DFT results

When the rhombohedral Ge4As2Te7 (0001)/cubic BaSnO3 (100) heterojunction is calculated with r2SCAN+rVV10 with HSE06 band edges, the valence offset (film less substrate) is 1.82 eV.

When Fm-3m Xe(100) on Pa-3 RuTe2(100) is calculated with r2SCAN+rVV10 with HSE06 band edges, the valence offset (film less substrate) is -3.03 eV and the conduction offset (film less substrate) is 3.24 eV.

When Fm-3m Al(100) on Fm-3m KF(100), fit 2 is calculated with r2SCAN+rVV10 (remark: this method failed a lab check: work of separation), the work of separation is 0.367 J/m².

When cubic KCl (110) on rhombohedral In5Cl9 (01-12) is calculated with r2SCAN+rVV10, the work of separation is 0.279 J/m², the shortest distance across is 2.78 Å and the interface dipole is -0.872 eV.

We ran r2SCAN+rVV10 on Fm-3m SnTe(110) on I4/mmm Pr2O2Te(103) and found that its work of separation is 0.626 J/m², its shortest distance across is 2.17 Å and its interface dipole is 0.776 eV.

When cubic CoGa (110) on orthorhombic Ag2BaSnSe4 (001), fit 2 is calculated with r2SCAN+rVV10, the shortest distance across is 2.34 Å and the interface dipole is 0.119 eV.

We ran r2SCAN+rVV10 on cubic NaCl (100) on tetragonal K2MgH4 (001) and found that its work of separation is 0.422 J/m², its shortest distance across is 2.75 Å and its interface dipole is 0.819 eV.

When cubic LaH2 (110) on monoclinic La2SiO5 (010) is calculated with r2SCAN+rVV10 (remark: this method failed a lab check: work of separation), the work of separation is 0.844 J/m².